crystal, symmetry, method, long-wavelength index of refraction, ε_inf, refractive index n (λ = 589 nm), long-wavelength birefringence, optical anisotropy Δn (589 nm), "E_onset (direct absorption, α = 1/μm) [eV]"
N2SrTh, #166, r2SCAN shifted to the HSE06 gap, 2.51, 6.31, 2.88, 0.145, 0.333, 2.01